Simulation summary

DFT-PBEsol gives CCa₂Ge₂Os₂ (space group #12) an elastic Debye temperature of 326.0 K.
DFT-PBEsol predicts that CGe₅Sn₂ (space group #35) (+0.8% (100) biaxial strain) has a density of states within about 0.2 eV of the Fermi level of 0.168 states/eV per atom, an energy relative to the unstrained cell of 1.215 meV/atom and a mean in-plane stress, positive in tension of 0.958 GPa.
GW (G0W0@r2SCAN) gives CdMgSSe (space group #156) (ε_biax = +3% in the (0001) plane, all other strains zero) a computed band gap of 2.46 eV.
DFT-PBEsol predicts that GaInLi₂Mg₂O₆ (space group #5) has a mean electronic relative permittivity of 3.914 and a long-wavelength refractive index (mean over directions) of 1.978.